formula	symmetry	case	functional	remark	ΔE_sub [eV]
ScTiCu4GaAl	P4/mmm	Ge substituting for Al, 1 in 4	r2SCAN meta-GGA	-	0.73
BiCa2SbO6	R3, No. 146	hafnium incorporated on the bismuth sublattice, substitution level 1/4	PET-OMat-S (machine-learned potential)	-	-5.76
lithium niobite	P6_3/mmc, No. 194	cadmium incorporated on the niobium sublattice, substitution level 1/8	r2SCAN meta-GGA	-	6.17
ZnFe4Ti	F-43m, No. 216	magnesium incorporated on the zinc sublattice, substitution level 1/4	PET-OMat-S (machine-learned potential)	-	0.08
Ta2Ge	Pnma	Al substituting for Ge, 1 in 8	DFT (PBEsol)	-	0.61
Sc6Se2S3	C2/m, No. 12	phosphorus incorporated on the sulfur sublattice (site 2 of 2), substitution level 1/9	SevenNet-l3i5 (machine-learned potential)	-	0.47
CuLa3	Pnma, No. 62	potassium incorporated on the lanthanum sublattice (15-fold site), substitution level 1/24	r2SCAN meta-GGA	-	1.44
Ti2Te	I4/mmm, No. 139	lead incorporated on the titanium sublattice, substitution level 1/18	rev-vdW-DF2	doubtful: it includes the strain energy of another functional's geometry	2.29
RuMg2H4	Cmcm, No. 63	manganese incorporated on the ruthenium sublattice, substitution level 1/8	DFT (PBEsol)	-	1.46
gold(I) iodide	Cmme, No. 67	tellurium incorporated on the iodine sublattice, substitution level 1/16	r²SCAN+D3(BJ)	-	1.07
L12 Ni3Sn	Pm-3m	Ir substituting for Ni, 1 in 24	HSE06 hybrid DFT	doubtful: it includes the strain energy of another functional's geometry	0.27
NaH3PNO3	P6_3, No. 173	silver incorporated on the sodium sublattice, substitution level 1/6	PBEsol+D3(BJ)	doubtful: it includes the strain energy of another functional's geometry	3.95
AlIn4N5	R3m, No. 160	oxygen incorporated on the nitrogen sublattice (site 5 of 5), substitution level 1/15	HSE06 hybrid DFT	doubtful: it includes the strain energy of another functional's geometry	-2.16
NaTePO5	P-1, No. 2	nitrogen incorporated on the oxygen sublattice (site 5 of 5), substitution level 1/20	SevenNet-0 (machine-learned potential)	-	4.04
rock-salt hafnium nitride	-	magnesium incorporated on the hafnium sublattice, substitution level 1/27	HSE06 hybrid DFT	doubtful	0.77
SnRh2Ti	I4/mmm, No. 139	tungsten incorporated on the titanium sublattice, substitution level 1/8	DFT (PBEsol)	-	2.63
AlSc6N7	R-3, No. 148	phosphorus incorporated on the nitrogen sublattice (next to 6 Sc), substitution level 1/14	HSE06 hybrid DFT	-	3.79
AlBi2ScO6	P2_1/c, No. 14	lead incorporated on the bismuth sublattice, substitution level 1/8	MACE-MPA-0 (machine-learned potential)	-	0.45
AlCoCl6	-	zinc incorporated on the cobalt sublattice in a sheet, substitution level 1/4	r2SCAN meta-GGA	doubtful: the cells may be in different spin or electronic states, so their differences needn't come from the stated change	1.66
In7Pd3	Im-3m, No. 229	tin incorporated on the indium sublattice (4-fold site), substitution level 1/28	r2SCAN meta-GGA	doubtful	0.39
aluminum monoxycarbide	I-42d, No. 122	sulfur incorporated on the oxygen sublattice, substitution level 1/8	SevenNet-0 (machine-learned potential)	-	3.75
Zn6TaTi2	P6/mmm, No. 191	gold incorporated on the zinc sublattice, substitution level 1/18	HSE06 hybrid DFT	-	-0.29
YCoGa5	P4/mmm	Ni substituting for Co, 1 in 4	PET-OMat-S (machine-learned potential)	-	-0.05
Mo3Ta5	Pmm2, No. 25	tungsten incorporated on the molybdenum sublattice (next to 2 Mo and 6 Ta), substitution level 1/12	HSE06 hybrid DFT	-	0.22
AlGa5Sb6	Pm, No. 6	arsenic incorporated on the antimony sublattice (site 5 of 6), substitution level 1/12	r2SCAN meta-GGA	-	-0.21
Fe3Ga	Pm-3n	Mn substituting for Fe, 1 in 24	r2SCAN meta-GGA	-	0.19
Cd7Se2Te5	R3m, No. 160	mercury incorporated on the cadmium sublattice (site 4 of 7), substitution level 1/21	r2SCAN meta-GGA	-	0.95
Zr3MgN	Pm-3m, No. 221	hafnium incorporated on the zirconium sublattice, substitution level 1/24	r2SCAN meta-GGA	-	0.17
4H-ZnS	P63mc	Hf substituting for Zn (site 2 of 2), 1 in 16	r2SCAN meta-GGA	-	1.77
SrHfO3	Cmcm	In substituting for Sr (4-fold site), 1 in 8	HSE06 hybrid DFT	doubtful: it includes the strain energy of another functional's geometry	5.45
germanium phosphide	-	silicon incorporated on the phosphorus sublattice in a sheet, substitution level 1/24	PET-MAD-S 1.6 (machine-learned potential)	-	1.19
RhKTe2	R-3m, No. 166	lead incorporated on the rhodium sublattice, substitution level 1/7	HSE06 hybrid DFT	-	1.64